According to DFT-r2SCAN, Bi2GaBa5 (#140) has a formation energy per atom of -0.86 eV/atom.
According to DFT-r2SCAN, TaMn2 (P63/mmc) has a magnetic moment per atom of 0.00 Bohr magnetons per atom.
At the r²SCAN+U level, Fe2Co2Li3O8 (#12) shows an atomic volume of 8.9 Å³/atom.
At the DFT-r2SCAN level, Y2ZnPbBi (P63/mmc) shows a magnetic moment per atom of 0.00 Bohr magnetons per atom.
According to DFT-r2SCAN, Pd4Nb5As4 (#87) has a formation energy per atom of -0.57 eV/atom.
At the DFT-PBE level, Sc3Tm2S5 (#166) shows a volumetric mass density of 5.63 g/cm3, an energy above the lowest-energy combination of other phases of 3 meV atom⁻¹ and a density of states at the Fermi level of 0.53 per eV per atom.
According to DFT-HSE06, BaAgTeF (#129) has a computed smallest direct gap of 2.52 eV.
According to DFT-r2SCAN, Sc4Ce3O12 (#146) has a volumetric mass density of 5.38 g/cm3, an energy above the lowest-energy combination of other phases of 103 meV atom⁻¹ and a cohesive energy (E_coh) of 6.96 eV/atom.
According to DFT-r2SCAN, NaMnB2O5 (C2/c) has a volumetric mass density of 3.17 g/cm3, an energy above the lowest-energy combination of other phases of 16 meV atom⁻¹ and a cohesive energy (E_coh) of 5.82 eV/atom.
According to DFT-r2SCAN, A-type Ho2O3 (remark: 4f moments left out) has a magnetic moment per atom of 0.00 Bohr magnetons per atom.
According to DFT-r2SCAN, EuBaSi2O6 (#4) (remark: the magnetic order is undecided) has a maximum atomic magnetic moment μ_max of 6.75 Bohr magnetons, a magnetization of 0.54 T and an energy advantage of parallel spin alignment over the best alternative arrangement of 0.0 meV per magnetic atom.
At the r²SCAN+rVV10 level, HfK2Cl6 (#225) shows a volumetric mass density of 3.22 g/cm3, an energy above the lowest-energy combination of other phases of 9 meV atom⁻¹ and a cohesive energy (E_coh) of 4.14 eV/atom.
According to r²SCAN+rVV10, Ni3RbO4 (#123) has a volumetric mass density of 4.40 g/cm3, an energy above the lowest-energy combination of other phases of 190 meV atom⁻¹ and a cohesive energy (E_coh) of 4.46 eV/atom.
At the DFT-PBEsol level, HgRbCs2F5 (#25) shows an atomic volume of 23.1 Å³/atom.
At the r²SCAN+rVV10 level, ThI2Cl2 (#15) shows a formation energy per atom of -1.98 eV/atom.
At the r²SCAN+rVV10 level, BaMgF4 (Cmc21) shows a K_0 of 61 GPa. In the lab, it shows a bulk modulus of 60.65 GPa (orthorhombic, 293 K, adiabatic, Hill average of single-crystal constants, ultrasonic pulse).
According to r²SCAN+rVV10, Ge3As3Te2 (#166) has a magnetic moment per atom of 0.00 Bohr magnetons per atom.
According to r²SCAN+rVV10, ReBi2O6Cl (#164) has a formation energy per atom of -1.29 eV/atom.
According to DFT-PBE, Ru3TbB2 (#191) has a K_0 of 224 GPa.
At the DFT-r2SCAN level, NbLaSi (#129) shows a magnetic moment per atom of 0.21 Bohr magnetons per atom.
At the DFT-r2SCAN level, ThGeN3 (P21/c) shows a volumetric mass density of 8.89 g/cm3, an energy above the lowest-energy combination of other phases of 163 meV atom⁻¹ and a cohesive energy (E_coh) of 5.61 eV/atom.
At the DFT-HSE06 level, HfC2N4 (#139) shows a computed bandgap energy of 1.54 eV.
At the r²SCAN with independent particles and r²SCAN's gap, at long wavelengths level, rock-salt SrTe (#225) (gap: own, wavelength: 450, thickness: 500) shows a zero-frequency IPA refractive index n(0) of 2.37 and a zero-frequency birefringence at the independent-particle level of 0.000. Measurements on it find a refractive index of 2.408 (at 589 nm).
At the DFT-r2SCAN level, LiMoO2 (P21/m) shows a magnetic moment per atom of 0.00 Bohr magnetons per atom.